With GW (G0W0 from HSE06), we obtain for SnHgCu2Se3S in Cm a quasiparticle weight at valence top of 0.70 and a quasiparticle weight at conduction bottom of 0.74. With GW (G0W0 from r²SCAN), we obtain for AlCdCuTe3 in Cm a quasiparticle weight at valence top of 0.74 and a quasiparticle weight at conduction bottom of 0.79. With GW (G0W0 from HSE06), we obtain for ZnCuYP2 in P3m1 a quasiparticle weight at valence top of 0.77 and a quasiparticle weight at conduction bottom of 0.79. With GW (G0W0 from r²SCAN), we obtain for Hg2CuBS4 in I-4 a quasiparticle weight at valence top of 0.68 and a quasiparticle weight at conduction bottom of 0.74. With GW (G0W0 from r²SCAN), we obtain for wurtz-kesterite ZnCu2SiS4 a quasiparticle weight at valence top of 0.72 and a quasiparticle weight at conduction bottom of 0.80. Calculations on AlIn7Sb8 in F-43m with GW (G0W0 from r²SCAN) yield a quasiparticle weight at valence top of 0.75, a quasiparticle weight at conduction bottom of 0.76 and a theoretical band gap with spin-orbit coupling of 0.32 eV. With GW (G0W0 from r²SCAN), we obtain for CuY3GeS7 in P6_3 a quasiparticle weight at valence top of 0.74 and a quasiparticle weight at conduction bottom of 0.79. Calculations on CuAgLa2O2Se2 in P-4m2 with GW (G0W0 from r²SCAN) yield a quasiparticle weight at valence top of 0.75 and a quasiparticle weight at conduction bottom of 0.80. With GW (G0W0 from r²SCAN), we obtain for BaCdSbF in P4/nmm a quasiparticle weight at valence top of 0.78, a quasiparticle weight at conduction bottom of 0.80, a theoretical band gap with spin-orbit coupling of 0.87 eV and a theoretical least direct gap with spin-orbit coupling of 0.87 eV. With GW (G0W0 from r²SCAN), we obtain for beta-AlAgO2 a quasiparticle weight at valence top of 0.76 and a quasiparticle weight at conduction bottom of 0.82. Calculations on CuKS in Pnma with GW (G0W0 from r²SCAN) yield a quasiparticle weight at valence top of 0.70 and a quasiparticle weight at conduction bottom of 0.80. With GW (G0W0 from r²SCAN), we obtain for CdCuAgSiTe4 in I-4 a quasiparticle weight at valence top of 0.73 and a quasiparticle weight at conduction bottom of 0.77. Calculations on wurtzite-stannite SnZnCu2S4 with GW (G0W0 from r²SCAN) yield a quasiparticle weight at valence top of 0.67 and a quasiparticle weight at conduction bottom of 0.74. With GW (G0W0 from HSE06), we obtain for InHg2AgSe4 in Cm a quasiparticle weight at valence top of 0.70 and a quasiparticle weight at conduction bottom of 0.72.